DFT results

| Compound | Symmetry | Functional | Remark | Formation energy referenced to the Fm-3m phases of NaCl and LiCl [meV/atom] |
|---|---|---|---|---|
| ordered Na0.25Li0.75Cl | Pm-3m | PET-MAD-S 1.6+D3(BJ) (machine-learned potential) | doubtful: the cell and its end members may not have kept one structure | 29.57 |